Computed values

## Cd5ZnSSe5 (R3), +0.5% biaxial strain in the (0001) plane
PBEsol results
volume per atom: 26.6 Å^3/atom